ZnBe3O4 in P-43m was studied in DFT (r2SCAN), where its magnetization M equals 0.00 μB per atom.
Within r2SCAN+rVV10, orthorhombic Na2SbOF5 in Pmn2_1 is found to have a magnetization M of 0.00 μB per atom.
Hf2Ni3PdAl2 in Pn-3m was studied in DFT (r2SCAN), where its magnetization M equals 0.00 μB per atom.
Within r2SCAN+rVV10, monoclinic Li3BiMg2O6 in C2/m is found to have a magnetization M of 0.00 μB per atom.
Within DFT (r2SCAN), monoclinic GeTeO5 in P2_1/c is found to have a magnetization M of 0.00 μB per atom.
orthorhombic WReSi4 in Cmmm was studied in DFT (r2SCAN), where its magnetization M equals 0.00 μB per atom.
alpha-AgGaO2 in R-3m was studied in r2SCAN+rVV10, where its magnetization M equals 0.00 μB per atom.
K2Pb2Te3 in C2/c was studied in r2SCAN+rVV10, where its magnetization M equals 0.00 μB per atom.
Be4Te3Se in I-42m was studied in DFT (r2SCAN), where its magnetization M equals 0.00 μB per atom.
Within DFT (r2SCAN), tetragonal SrLaScIrSiO3 in P4/nmm is found to have a magnetization M of 0.00 μB per atom.
Within DFT (r2SCAN), orthorhombic LuHf2ZrN5 in Cmc2_1 is found to have a magnetization M of 0.00 μB per atom.
Within DFT (r2SCAN), orthorhombic Li3Ti3Nb5Co8Si8 in Amm2 is found to have a magnetization M of 0.00 μB per atom.